Calculated properties

We ran r2SCAN on In3GaO6 [R3] (+2% biaxial strain in the (0001) plane, other dimensions held) and found that its direction-averaged hole mass mh (harmonic mean) is 2.807 m_0, its E_strain is 13.00 meV per atom and its mean in-plane stress (negative in compression) is 8.738 GPa. We ran r2SCAN on WMoO6 [P4cc] (remark: doubtful) and found that its direction-averaged hole mass mh (harmonic mean) is 1.838 m_0. We ran LDA on In3Al2P5 [R3m] (+1.2% biaxial strain in the (0001) plane) and found that its direction-averaged hole mass mh (harmonic mean) is 0.202 m_0. When GaAlS3 [Pmn21] is calculated with PBEsol, the direction-averaged hole mass mh (harmonic mean) is 1.130 m_0.